Computed values

compound  symmetry  system  functional  remark  result
(1 0 0) Ga5P2As2Sb surface  I-4m2  8.0-Å-thick slab  DFT (PBE)  doubtful: it includes the strain energy of another functional's geometry  surface energy 0.5 J/m2
Pb4S2SeTe  R3m  under -2% of biaxial strain in the (0001) plane  DFT (PBE)  -  calculated widest gap near the Fermi level 0.265 eV; calculated gap between filled and empty levels 0.265 eV
(1 1 0) Li2ClF surface  P4/mmm  4.8-Å-thick slab  r²SCAN+D3(BJ)  doubtful: the cells may differ in a second way, such as a distortion that only some of them made, so their differences needn't come from the stated change  electron affinity 0.9 eV
(1 1 1) L12 ScIn3 surface  -  10.3-Å-thick slab  PW91  -  work function 3.9 eV
CdSiNSb  P3m1  (11-20) surface, 5.9 Å film  DFT (PBE)  -  surface energy 0.4 J/m2
AlAs  Pa-3  Vac_{As}^0, 32 atoms/cell  r2SCAN meta-GGA  doubtful  net spin moment of the cell 1 μB
Ba2IrO4  I4/mmm  O_{i}^0, 35 atoms/cell  r²SCAN+D3(BJ)-ATM  -  density of states within about 0.4 eV of the Fermi level 0.560 states/eV per atom
(0 0 1) Ru2GaBi surface  P21  10.1-Å-thick slab  PET-OMat-S (machine-learned potential)  -  surface energy 0.7 J/m2
Sr2HfSnO6  C2/m  Vac_{O}^0 (4-fold site), 30-atom cell, μ_i = μ_i(pure element)  r²SCAN+D3(BJ)-ATM  doubtful: it includes the strain energy of another functional's geometry  formation energy 5.2 eV
(10-10) InGaO3 II surface  -  11.4-Å-thick slab  DFT (PBEsol)  -  surface energy 1.1 J/m2
(0 1 0) ordered NiGe0.5Si0.5 surface  P21/m  3.4-Å-thick slab  MACE-MPA-0 (machine-learned potential)  -  surface energy 1.3 J/m2
Sr2MgB2O6  C2/m  (100) surface, 11.8 Å film  DFT (PBEsol)  -  electron affinity 1.0 eV
ordered TaAs0.75P0.25  C2  -  PET-OMAD-S (machine-learned potential)  -  volume 17 Å³/atom
(1 0 0) Rb2SiBrI5 surface  I4mm  11.8-Å-thick slab  DFT (PBEsol)  -  ionization energy 5.6 eV
InGaAl2O6  Cm  neutral O vacancy (next to 1 Ga), 30-atom cell  DFT (PBE)  -  calculated widest gap near the Fermi level 2.478 eV; calculated gap between filled and empty levels 2.478 eV
MgZnTe2  P3m1  In substituting for Zn, under -0.8% of biaxial strain in the (0001) plane, 11.1% In  DFT (PBEsol)  -  calculated widest gap near the Fermi level 0.968 eV; calculated gap between filled and empty levels 0.000 eV